LiCl, thin (110)-oriented layer, about 12 Å thick
functional: HSE
theoretical Eg^dir: 5.226 eV